DFT results

CuZnAuSiTe4 (#82)
functional: r2SCAN+rVV10
net magnetic moment μ: 0.00 μ_B/atom

BaSn2S3 (#11)
functional: r2SCAN+rVV10
net magnetic moment μ: 0.00 μ_B/atom

Pd8Se (#139)
functional: r²SCAN
net magnetic moment μ: 0.00 μ_B/atom

BaSrO2 (#166)
functional: r2SCANh
net magnetic moment μ: 0.00 μ_B/atom

SiAs2Te4 (#166)
functional: HSE06+D3
net magnetic moment μ: 0.00 μ_B/atom

B2 RhBe
functional: r²SCAN
net magnetic moment μ: 0.00 μ_B/atom

rutile MnF2 (P42/mnm)
functional: r2SCAN+U
net magnetic moment μ: 0.00 μ_B/atom

YZrN2 (R-3m)
functional: r²SCAN
net magnetic moment μ: 0.00 μ_B/atom

Pd2Se (#62)
functional: r2SCAN+rVV10
net magnetic moment μ: 0.00 μ_B/atom

Mg2BPN4 (#31)
functional: HSE
net magnetic moment μ: 0.00 μ_B/atom

CoNbO4 (#12)
functional: r²SCAN
net magnetic moment μ: 0.00 μ_B/atom

Li2Cd5O5 (#156)
functional: r²SCAN
net magnetic moment μ: 0.00 μ_B/atom

Y3Te3S (#214)
functional: r²SCAN
net magnetic moment μ: 0.00 μ_B/atom

Y2RhAg (#123)
functional: r2SCAN+rVV10
net magnetic moment μ: 0.00 μ_B/atom

Ti4SiC2 (#194)
functional: r²SCAN
net magnetic moment μ: 0.00 μ_B/atom

Mg2TeSe (#160)
functional: HSE06+D3
net magnetic moment μ: 0.00 μ_B/atom